Relaxed structures from a DFT study of Ta on Ga's site in GaAs (F-43m)

They can include metastable forms and reference structures, such as a clean host or a free molecule. Learned potentials proposed many of the starting structures, and made any amorphous part.

A periodic cell (As128Ga127Ta, charge +2), relaxed in HSE06:
256
Lattice="-11.3671 11.3671 11.3671 11.3671 -11.3671 11.3671 11.3671 11.3671 -11.3671" pbc="T T T"
Ga 11.315 8.48 -8.479
Ga 8.48 11.316 -8.479
As 7.099 7.099 -7.098
As 12.795 7.1 -7.099
As 9.943 9.944 -7.078
As 7.1 12.795 -7.099
Ga 5.677 5.677 -5.676
Ga 11.357 5.678 -5.678
Ga 8.51 8.51 -5.663
Ga 5.678 11.357 -5.678
As 7.103 4.261 -4.26
As 12.787 4.264 -4.264
As 4.261 7.103 -4.26
As 9.945 7.101 -4.255
As 7.101 9.945 -4.255
As 4.264 12.787 -4.263
Ga 17.03 2.858 -2.857
Ga 2.857 17.031 -2.857
Ga 5.693 2.838 -2.837
Ga 11.365 2.843 -2.842
Ga 2.837 5.693 -2.837
Ga 8.523 5.679 -2.835
Ga 14.203 5.689 -2.844
Ga 5.678 8.523 -2.835
Ga 11.364 8.524 -2.834
Ga 2.843 11.365 -2.842
Ga 8.523 11.364 -2.834
Ga 5.689 14.203 -2.844
As 1.432 1.432 -1.432
As 7.114 1.422 -1.421
As 12.785 1.422 -1.422
As 18.446 1.424 -1.423
As 4.267 4.267 -1.427
As 9.948 4.263 -1.42
As 15.623 4.267 -1.421
As 1.422 7.115 -1.421
As 7.103 7.103 -1.42
As 12.787 7.105 -1.419
As 4.263 9.948 -1.42
As 9.945 9.945 -1.417
As 1.422 12.785 -1.422
As 7.104 12.787 -1.419
As 4.266 15.623 -1.422
As 1.424 18.446 -1.423
Ta 0 0 0.001
Ga 5.71 0 0
Ga 11.367 0 0
Ga 17.024 0 0
Ga 8.533 2.844 0.004
Ga 14.201 2.844 -0.003
Ga 0 5.71 0
Ga 5.689 5.689 0.011
Ga 11.367 5.684 0
Ga 2.844 8.533 0.004
Ga 8.524 8.525 0.003
Ga 0 11.367 0
Ga 5.684 11.367 0
Ga 2.844 14.201 -0.003
Ga 0 17.024 0
Ga 2.887 2.887 0.052
As 1.433 -1.433 1.433
As 7.114 -1.421 1.422
As 12.785 -1.422 1.422
As 18.446 -1.423 1.424
As -1.433 1.433 1.433
As 4.288 1.424 1.424
As 9.949 1.422 1.422
As 15.62 1.422 1.422
As 1.424 4.288 1.424
As 7.111 4.266 1.422
As 12.786 4.263 1.421
As -1.422 7.114 1.422
As 4.266 7.112 1.422
As 9.947 7.105 1.42
As 1.422 9.949 1.422
As 7.104 9.947 1.42
As -1.422 12.785 1.422
As 4.263 12.786 1.42
As 1.422 15.62 1.422
As -1.424 18.446 1.424
Ga 5.693 -2.837 2.838
Ga 11.365 -2.842 2.843
Ga 8.533 0.004 2.844
Ga 14.201 -0.003 2.844
Ga 11.369 2.843 2.843
Ga 17.041 2.838 2.838
Ga -2.837 5.693 2.838
Ga 8.531 5.689 2.845
Ga 14.212 5.679 2.836
Ga 0.003 8.533 2.844
Ga 5.689 8.532 2.845
Ga 11.37 8.524 2.835
Ga -2.843 11.365 2.843
Ga 2.843 11.369 2.843
Ga 8.523 11.371 2.835
Ga -0.003 14.202 2.844
Ga 5.678 14.212 2.836
Ga 2.837 17.041 2.838
Ga 17.031 -2.857 2.858
Ga 2.887 0.052 2.888
Ga 0.052 2.887 2.888
Ga 5.704 2.858 2.858
Ga 2.857 5.704 2.858
Ga -2.857 17.031 2.858
As 7.103 -4.26 4.261
As 12.787 -4.264 4.264
As 4.267 -1.427 4.268
As 9.948 -1.42 4.263
As 15.623 -1.422 4.267
As 1.424 1.424 4.289
As 7.111 1.422 4.267
As 12.786 1.42 4.263
As -1.428 4.267 4.268
As 4.268 4.269 4.269
As 9.947 4.264 4.264
As 15.631 4.261 4.261
As -4.261 7.103 4.261
As 1.422 7.111 4.267
As 7.107 7.107 4.264
As 12.789 7.101 4.256
As -1.42 9.948 4.263
As 4.264 9.947 4.264
As 9.945 9.946 4.253
As -4.264 12.787 4.264
As 1.42 12.787 4.263
As 7.101 12.789 4.256
As -1.422 15.623 4.267
As 4.261 15.631 4.261
Ga 5.677 -5.676 5.677
Ga 11.357 -5.678 5.678
Ga 2.837 -2.837 5.693
Ga 8.523 -2.835 5.679
Ga 14.203 -2.844 5.689
Ga 0 0 5.711
Ga 5.689 0.011 5.689
Ga 11.367 0 5.684
Ga -2.837 2.838 5.693
Ga 8.531 2.845 5.689
Ga 14.212 2.836 5.679
Ga 2.857 2.858 5.704
Ga -5.677 5.677 5.677
Ga 0.01 5.689 5.689
Ga 5.69 5.691 5.691
Ga 11.377 5.678 5.678
Ga -2.836 8.523 5.679
Ga 2.844 8.532 5.689
Ga 8.53 8.53 5.675
Ga -5.678 11.357 5.678
Ga 0 11.367 5.684
Ga 5.678 11.378 5.678
Ga -2.845 14.203 5.689
Ga 2.836 14.212 5.679
As 7.099 -7.099 7.099
As 12.795 -7.1 7.1
As 4.261 -4.26 7.104
As 9.945 -4.256 7.101
As 1.422 -1.421 7.115
As 7.103 -1.42 7.104
As 12.787 -1.419 7.105
As -1.422 1.422 7.115
As 4.266 1.422 7.112
As 9.947 1.419 7.105
As -4.261 4.261 7.104
As 1.422 4.267 7.112
As 7.106 4.264 7.107
As 12.789 4.256 7.101
As -7.099 7.099 7.099
As -1.42 7.103 7.104
As 4.264 7.107 7.107
As 9.94 7.1 7.1
As -4.256 9.945 7.101
As 1.419 9.947 7.105
As 7.1 9.94 7.1
As -7.1 12.795 7.1
As -1.419 12.787 7.105
As 4.256 12.789 7.101
Ga 11.315 -8.479 8.48
Ga 8.51 -5.663 8.51
Ga 5.678 -2.835 8.523
Ga 11.364 -2.834 8.524
Ga 2.844 0.004 8.533
Ga 8.524 0.002 8.525
Ga 0.003 2.844 8.533
Ga 5.689 2.845 8.532
Ga 11.37 2.834 8.524
Ga -2.836 5.679 8.523
Ga 2.845 5.689 8.532
Ga 8.53 5.674 8.53
Ga -5.663 8.51 8.51
Ga 0.002 8.525 8.525
Ga 5.674 8.53 8.53
Ga 11.419 8.48 8.48
Ga -8.48 11.315 8.48
Ga -2.834 11.364 8.524
Ga 2.834 11.371 8.524
Ga 8.48 11.419 8.48
As 9.943 -7.078 9.944
As 7.101 -4.256 9.946
As 4.263 -1.42 9.948
As 9.945 -1.418 9.945
As 1.422 1.422 9.95
As 7.104 1.419 9.947
As -1.42 4.263 9.948
As 4.264 4.264 9.947
As 9.945 4.253 9.946
As -4.256 7.101 9.946
As 1.419 7.105 9.947
As 7.1 7.1 9.94
As -7.078 9.944 9.944
As -1.418 9.945 9.945
As 4.253 9.946 9.946
As 9.935 9.935 9.935
Ga 8.479 -8.479 11.316
Ga -8.479 8.48 11.315
Ga 5.678 -5.678 11.357
Ga 2.843 -2.842 11.365
Ga 8.523 -2.834 11.364
Ga 0 0 11.367
Ga 5.684 0 11.367
Ga -2.843 2.843 11.365
Ga 2.843 2.843 11.37
Ga 8.523 2.834 11.371
Ga -5.678 5.678 11.357
Ga 0 5.684 11.367
Ga 5.678 5.678 11.378
Ga -2.834 8.524 11.364
Ga 2.834 8.524 11.371
Ga 8.48 8.48 11.419
As 7.1 -7.099 12.795
As 4.264 -4.264 12.788
As 1.422 -1.422 12.785
As 7.104 -1.419 12.788
As -1.422 1.422 12.785
As 4.263 1.42 12.787
As -4.264 4.264 12.788
As 1.42 4.263 12.787
As 7.101 4.256 12.789
As -7.1 7.1 12.795
As -1.419 7.105 12.788
As 4.256 7.101 12.789
Ga 5.689 -2.844 14.203
Ga 2.844 -0.003 14.202
Ga -0.003 2.844 14.202
Ga 5.679 2.836 14.212
Ga -2.845 5.689 14.203
Ga 2.836 5.679 14.212
As 4.266 -1.422 15.623
As 1.422 1.422 15.62
As -1.422 4.266 15.623
As 4.261 4.261 15.631
Ga 2.857 -2.857 17.031
Ga 0 0 17.024
Ga 2.837 2.838 17.042
Ga -2.857 2.858 17.031
As 1.424 -1.423 18.446
As -1.424 1.424 18.446

A periodic cell (As128Ga127Ta, charge +1, net moment 1 μB), relaxed in HSE06:
256
Lattice="-11.3671 11.3671 11.3671 11.3671 -11.3671 11.3671 11.3671 11.3671 -11.3671" pbc="T T T"
Ga 11.335 8.503 -8.503
As 7.101 7.102 -7.102
As 12.794 7.106 -7.106
As 9.942 9.948 -7.093
Ga 5.681 5.68 -5.68
Ga 11.362 5.684 -5.684
Ga 8.518 8.518 -5.675
Ga 8.524 14.203 -5.68
As 7.108 4.263 -4.263
As 12.786 4.266 -4.266
As 4.261 7.103 -4.261
As 9.946 7.105 -4.261
As 7.101 9.946 -4.26
As 4.258 12.788 -4.259
As 9.945 12.787 -4.259
Ga 17.034 2.852 -2.852
Ga 5.696 2.84 -2.84
Ga 11.366 2.844 -2.844
Ga 2.843 5.687 -2.836
Ga 8.526 5.683 -2.839
Ga 14.203 5.689 -2.845
Ga 5.681 8.524 -2.838
Ga 11.366 8.526 -2.839
Ga 2.839 11.366 -2.839
Ga 8.523 11.365 -2.839
Ga 5.685 14.206 -2.843
Ga 2.849 17.042 -2.849
As 1.469 1.438 -1.439
As 7.113 1.421 -1.421
As 12.785 1.422 -1.422
As 18.449 1.426 -1.425
As 4.28 4.272 -1.424
As 9.948 4.264 -1.421
As 15.621 4.267 -1.423
As 1.422 7.108 -1.42
As 7.109 7.108 -1.421
As 12.786 7.107 -1.421
As 4.263 9.947 -1.42
As 9.946 9.947 -1.42
As 1.42 12.788 -1.419
As 7.104 12.787 -1.42
As 4.266 15.628 -1.421
As 1.425 18.461 -1.419
Ta 0 0 0
Ga 5.7 0 0
Ga 11.367 0 0
Ga 17.033 0 0
Ga 8.531 2.844 0.002
Ga 14.203 2.844 -0.002
Ga 2.883 2.874 0.024
Ga 19.851 2.874 -0.024
Ga 0 5.695 0
Ga 5.695 5.692 0.007
Ga 11.367 5.685 0
Ga 17.039 5.692 -0.006
Ga 2.844 8.528 0.002
Ga 8.527 8.528 0.002
Ga 0 11.367 0
Ga 5.683 11.367 0
Ga 2.844 14.206 -0.002
Ga 0 17.039 0
As 1.469 -1.437 1.439
As 7.114 -1.421 1.421
As 12.785 -1.422 1.423
As 18.449 -1.426 1.426
As 4.285 1.426 1.426
As 9.949 1.422 1.423
As 15.62 1.421 1.421
As 21.265 1.438 1.439
As 1.425 4.273 1.419
As 7.112 4.267 1.423
As 12.786 4.264 1.421
As 18.454 4.272 1.425
As -1.423 7.108 1.42
As 4.265 7.107 1.422
As 9.947 7.107 1.421
As 1.42 9.947 1.42
As 7.104 9.947 1.421
As -1.421 12.788 1.42
As 4.263 12.788 1.42
As 1.422 15.627 1.42
Ga 5.696 -2.84 2.841
Ga 11.366 -2.844 2.844
Ga 8.531 0.002 2.844
Ga 14.203 -0.002 2.844
Ga 11.368 2.844 2.844
Ga 17.038 2.84 2.841
Ga 2.849 5.692 2.849
Ga 8.531 5.689 2.845
Ga 14.207 5.683 2.84
Ga 0.001 8.528 2.841
Ga 5.685 8.528 2.843
Ga 11.368 8.526 2.84
Ga -2.84 11.366 2.839
Ga 2.839 11.369 2.839
Ga 8.523 11.369 2.839
Ga -0.001 14.207 2.841
Ga 5.681 14.211 2.839
Ga -2.849 17.042 2.849
Ga 2.843 17.048 2.836
Ga 17.034 -2.852 2.852
Ga 2.883 0.024 2.875
Ga 19.85 -0.024 2.875
Ga 0.032 2.864 2.864
Ga 5.699 2.852 2.852
As 7.108 -4.263 4.264
As 12.786 -4.266 4.266
As 4.281 -1.424 4.273
As 9.948 -1.421 4.264
As 15.621 -1.423 4.267
As 1.425 1.419 4.274
As 7.112 1.423 4.267
As 12.786 1.421 4.264
As 18.453 1.424 4.273
As -1.427 4.261 4.261
As 4.266 4.265 4.265
As 9.948 4.266 4.266
As 15.626 4.263 4.264
As -4.262 7.103 4.261
As 1.42 7.106 4.263
As 7.105 7.106 4.264
As 12.787 7.105 4.261
As -1.42 9.946 4.261
As 4.258 9.946 4.259
As 9.945 9.947 4.26
As -4.258 12.788 4.259
As 1.419 12.788 4.261
As 7.101 12.789 4.26
As -1.421 15.628 4.263
As 4.261 15.632 4.261
Ga 5.681 -5.68 5.68
Ga 11.362 -5.684 5.684
Ga 2.843 -2.836 5.687
Ga 8.527 -2.84 5.683
Ga 14.203 -2.845 5.689
Ga 0 0 5.695
Ga 5.696 0.007 5.693
Ga 11.367 0 5.686
Ga 17.038 -0.007 5.693
Ga 2.849 2.849 5.692
Ga 8.531 2.845 5.689
Ga 14.207 2.84 5.683
Ga -5.681 5.68 5.68
Ga 0.005 5.683 5.683
Ga 5.686 5.687 5.687
Ga 11.372 5.684 5.684
Ga -2.837 8.522 5.679
Ga 2.84 8.528 5.685
Ga 8.524 8.531 5.68
Ga -5.672 11.361 5.675
Ga 0 11.367 5.682
Ga 5.671 11.374 5.675
Ga -2.841 14.207 5.684
Ga 2.836 14.212 5.679
As 7.101 -7.102 7.102
As 12.794 -7.106 7.106
As 4.261 -4.261 7.103
As 9.946 -4.261 7.105
As 1.422 -1.42 7.108
As 7.109 -1.421 7.108
As 12.786 -1.421 7.107
As 4.266 1.422 7.107
As 9.947 1.421 7.107
As -4.262 4.261 7.103
As 1.42 4.263 7.107
As 7.105 4.264 7.106
As 12.787 4.261 7.105
As -7.101 7.102 7.102
As -1.419 7.101 7.101
As 4.259 7.104 7.104
As 9.94 7.106 7.106
As -4.255 9.944 7.1
As 1.419 9.946 7.103
As 7.086 9.943 7.094
As -7.086 12.791 7.094
As -1.419 12.788 7.103
As 4.254 12.79 7.1
As 9.942 12.786 7.094
Ga 11.335 -8.503 8.503
Ga 8.518 -5.675 8.518
Ga 5.681 -2.839 8.524
Ga 11.366 -2.839 8.526
Ga 2.844 0.002 8.528
Ga 8.527 0.001 8.528
Ga 0.001 2.841 8.528
Ga 5.685 2.844 8.529
Ga 11.368 2.84 8.526
Ga -2.837 5.679 8.523
Ga 2.84 5.685 8.528
Ga 8.524 5.681 8.531
Ga -5.668 8.515 8.516
Ga 0.001 8.523 8.523
Ga 5.671 8.527 8.527
Ga 11.399 8.503 8.503
Ga -8.484 11.343 8.493
Ga -2.836 11.365 8.523
Ga 2.835 11.369 8.523
Ga 8.483 11.391 8.493
As 9.942 -7.094 9.948
As 7.101 -4.26 9.946
As 4.263 -1.42 9.947
As 9.946 -1.421 9.948
As 1.421 1.42 9.947
As 7.104 1.421 9.947
As -1.42 4.26 9.947
As 4.258 4.26 9.946
As 9.945 4.26 9.947
As -4.255 7.1 9.944
As 1.419 7.103 9.946
As 7.087 7.095 9.943
As -7.082 9.941 9.942
As -1.418 9.945 9.945
As 4.253 9.946 9.946
As 9.898 9.93 9.929
Ga -8.485 8.493 11.343
Ga 2.84 -2.839 11.366
Ga 8.523 -2.839 11.365
Ga 0 0 11.367
Ga 5.683 0 11.367
Ga -2.84 2.839 11.366
Ga 2.84 2.839 11.369
Ga 8.523 2.839 11.369
Ga -5.672 5.675 11.361
Ga 0 5.682 11.367
Ga 5.672 5.675 11.374
Ga -2.836 8.523 11.365
Ga 2.835 8.523 11.369
Ga 8.484 8.494 11.391
As 4.258 -4.259 12.788
As 1.421 -1.42 12.788
As 7.104 -1.42 12.787
As -1.421 1.42 12.788
As 4.263 1.42 12.788
As -4.259 4.26 12.788
As 1.419 4.26 12.788
As 7.101 4.26 12.789
As -7.087 7.095 12.792
As -1.419 7.103 12.788
As 4.254 7.1 12.79
As 9.942 7.094 12.786
Ga 8.524 -5.68 14.203
Ga 5.685 -2.843 14.206
Ga 2.844 -0.002 14.206
Ga -0.002 2.841 14.207
Ga 5.681 2.839 14.21
Ga -2.841 5.685 14.207
Ga 2.836 5.679 14.212
As 4.266 -1.422 15.627
As 1.422 1.42 15.627
As -1.421 4.263 15.628
As 4.261 4.261 15.631
Ga 2.849 -2.849 17.042
Ga 0 0 17.039
Ga -2.85 2.849 17.042
Ga 2.843 2.836 17.047
As 1.425 -1.419 18.461

A periodic cell (As128Ga127Ta, net moment 2 μB), relaxed in HSE06:
256
Lattice="-11.3671 11.3671 11.3671 11.3671 -11.3671 11.3671 11.3671 11.3671 -11.3671" pbc="T T T"
Ga 11.366 8.503 -8.503
Ga 8.504 11.366 -8.504
As 7.104 7.104 -7.105
As 12.791 7.09 -7.09
As 9.945 9.945 -7.101
As 7.09 12.791 -7.09
Ga 5.684 5.684 -5.684
Ga 11.365 5.675 -5.675
Ga 8.524 8.524 -5.682
Ga 5.675 11.365 -5.675
As 7.106 4.264 -4.264
As 12.788 4.258 -4.257
As 4.264 7.107 -4.264
As 9.946 7.104 -4.261
As 7.104 9.946 -4.262
As 4.258 12.788 -4.258
Ga 5.687 2.843 -2.843
Ga 11.366 2.839 -2.838
Ga 17.049 2.842 -2.842
Ga 2.843 5.688 -2.843
Ga 8.526 5.684 -2.841
Ga 14.208 5.683 -2.841
Ga 5.684 8.526 -2.841
Ga 11.367 8.525 -2.842
Ga 2.838 11.367 -2.839
Ga 8.525 11.367 -2.842
Ga 5.683 14.208 -2.841
Ga 2.842 17.049 -2.842
As 1.458 1.46 -1.459
As 7.105 1.421 -1.421
As 12.788 1.42 -1.419
As 18.468 1.422 -1.422
As 4.277 4.278 -1.424
As 9.946 4.262 -1.42
As 15.628 4.263 -1.421
As 1.421 7.105 -1.421
As 7.109 7.11 -1.421
As 12.787 7.105 -1.421
As 4.262 9.947 -1.42
As 9.947 9.948 -1.422
As 1.419 12.789 -1.419
As 7.105 12.787 -1.421
As 4.263 15.628 -1.421
As 1.422 18.468 -1.422
Ta 0 0 0
Ga 5.684 0 0
Ga 11.367 0 0
Ga 17.05 0 0
Ga 8.525 2.842 0
Ga 14.209 2.842 0
Ga 2.864 2.864 0.001
Ga 0 5.685 0
Ga 5.692 5.693 0.002
Ga 11.367 5.684 0
Ga 2.842 8.525 0
Ga 8.528 8.529 0.001
Ga 0 11.367 0
Ga 5.683 11.367 0
Ga 2.842 14.209 0
Ga 0 17.05 0
As 7.104 -1.421 1.421
As 12.788 -1.42 1.42
As 18.468 -1.422 1.422
As 4.266 1.423 1.423
As 9.945 1.42 1.42
As 15.629 1.421 1.421
As 1.422 4.267 1.422
As 7.106 4.264 1.421
As 12.788 4.262 1.42
As -1.421 7.105 1.421
As 4.263 7.106 1.421
As 9.947 7.105 1.421
As 1.419 9.946 1.42
As 7.105 9.947 1.421
As -1.42 12.788 1.42
As 4.262 12.788 1.42
As 1.42 15.629 1.421
As -1.422 18.468 1.422
As 1.458 -1.459 1.458
As -1.459 1.459 1.458
Ga 5.687 -2.843 2.843
Ga 11.366 -2.839 2.839
Ga 17.049 -2.843 2.842
Ga 8.525 0 2.842
Ga 14.209 0 2.842
Ga 5.685 2.843 2.843
Ga 11.367 2.839 2.839
Ga 17.046 2.842 2.843
Ga -2.843 5.688 2.843
Ga 2.842 5.686 2.843
Ga 8.526 5.684 2.841
Ga 14.208 5.683 2.841
Ga 0 8.525 2.842
Ga 5.683 8.527 2.841
Ga 11.367 8.525 2.842
Ga -2.839 11.366 2.839
Ga 2.838 11.368 2.839
Ga 8.525 11.367 2.842
Ga 0 14.209 2.842
Ga 5.683 14.208 2.841
Ga -2.843 17.049 2.842
Ga 2.842 17.046 2.843
Ga 2.863 0.001 2.863
Ga 0.001 2.864 2.864
As 7.106 -4.264 4.264
As 12.788 -4.258 4.258
As 4.277 -1.424 4.278
As 9.946 -1.42 4.262
As 15.628 -1.421 4.263
As 1.422 1.422 4.267
As 7.106 1.421 4.264
As 12.788 1.42 4.262
As -1.424 4.278 4.277
As 4.263 4.263 4.263
As 9.946 4.258 4.258
As 15.628 4.264 4.264
As -4.264 7.106 4.264
As 1.421 7.106 4.264
As 7.103 7.104 4.261
As 12.788 7.103 4.261
As -1.421 9.946 4.263
As 4.257 9.946 4.258
As 9.946 9.946 4.262
As -4.258 12.788 4.258
As 1.42 12.788 4.262
As 7.103 12.788 4.261
As -1.421 15.628 4.264
As 4.263 15.628 4.264
Ga 5.684 -5.684 5.684
Ga 11.365 -5.675 5.675
Ga 2.843 -2.843 5.688
Ga 8.526 -2.841 5.684
Ga 14.208 -2.841 5.683
Ga 0 0 5.684
Ga 5.692 0.002 5.693
Ga 11.367 0 5.684
Ga -2.843 2.843 5.687
Ga 2.843 2.843 5.686
Ga 8.526 2.841 5.684
Ga 14.208 2.841 5.684
Ga -5.684 5.684 5.684
Ga 0.001 5.693 5.693
Ga 5.683 5.683 5.684
Ga 11.369 5.675 5.675
Ga -2.841 8.526 5.684
Ga 2.841 8.526 5.684
Ga 8.524 8.524 5.68
Ga -5.675 11.365 5.675
Ga -0.001 11.367 5.684
Ga 5.674 11.369 5.675
Ga -2.841 14.208 5.684
Ga 2.84 14.208 5.684
As 7.104 -7.105 7.105
As 12.791 -7.089 7.09
As 4.263 -4.264 7.107
As 9.946 -4.261 7.104
As 1.421 -1.421 7.105
As 7.109 -1.421 7.11
As 12.787 -1.421 7.105
As -1.421 1.421 7.105
As 4.263 1.421 7.106
As 9.947 1.421 7.105
As -4.264 4.264 7.107
As 1.421 4.264 7.106
As 7.103 4.26 7.104
As 12.788 4.261 7.104
As -7.105 7.104 7.105
As -1.422 7.109 7.11
As 4.26 7.103 7.104
As 9.943 7.09 7.09
As -4.262 9.946 7.104
As 1.42 9.947 7.105
As 7.089 9.943 7.09
As -7.09 12.791 7.09
As -1.421 12.787 7.105
As 4.261 12.788 7.104
Ga 11.366 -8.502 8.503
Ga 8.524 -5.682 8.525
Ga 5.683 -2.841 8.527
Ga 11.367 -2.842 8.525
Ga 2.842 0 8.525
Ga 8.528 0 8.529
Ga 0 2.842 8.525
Ga 5.683 2.841 8.527
Ga 11.367 2.842 8.525
Ga -2.841 5.684 8.526
Ga 2.841 5.683 8.527
Ga 8.524 5.679 8.525
Ga -5.682 8.524 8.525
Ga 0 8.528 8.529
Ga 5.679 8.524 8.525
Ga 11.368 8.503 8.503
Ga -8.504 11.366 8.503
Ga -2.843 11.367 8.525
Ga 2.842 11.367 8.525
Ga 8.503 11.368 8.504
As 9.945 -7.101 9.945
As 7.103 -4.261 9.946
As 4.262 -1.42 9.947
As 9.947 -1.422 9.948
As 1.419 1.419 9.946
As 7.104 1.421 9.947
As -1.421 4.262 9.946
As 4.257 4.257 9.946
As 9.946 4.262 9.946
As -4.262 7.104 9.946
As 1.42 7.105 9.947
As 7.089 7.089 9.944
As -7.101 9.945 9.945
As -1.422 9.948 9.948
As 4.262 9.946 9.946
As 9.908 9.908 9.909
Ga 8.503 -8.503 11.366
Ga 5.675 -5.675 11.365
Ga 2.838 -2.839 11.367
Ga 8.525 -2.842 11.367
Ga 0 0 11.367
Ga 5.683 0 11.367
Ga -2.839 2.839 11.367
Ga 2.838 2.838 11.368
Ga 8.525 2.842 11.367
Ga -5.675 5.675 11.366
Ga -0.001 5.683 11.367
Ga 5.674 5.674 11.369
Ga -8.503 8.503 11.366
Ga -2.842 8.525 11.367
Ga 2.841 8.525 11.367
Ga 8.503 8.503 11.368
As 7.09 -7.09 12.792
As 4.258 -4.258 12.788
As 1.419 -1.42 12.789
As 7.105 -1.421 12.788
As -1.42 1.42 12.789
As 4.262 1.42 12.788
As -4.258 4.258 12.788
As 1.42 4.262 12.788
As 7.103 4.261 12.789
As -7.09 7.09 12.792
As -1.421 7.105 12.788
As 4.261 7.103 12.788
Ga 5.683 -2.841 14.208
Ga 2.842 0 14.209
Ga 0 2.842 14.209
Ga 5.683 2.841 14.208
Ga -2.841 5.684 14.208
Ga 2.84 5.684 14.208
As 4.263 -1.421 15.629
As 1.421 1.421 15.629
As -1.421 4.264 15.628
As 4.263 4.264 15.628
Ga 2.842 -2.843 17.049
Ga -2.843 2.843 17.049
Ga 2.842 2.843 17.047
Ga 0 0 17.05
As 1.422 -1.422 18.468
As -1.423 1.422 18.468
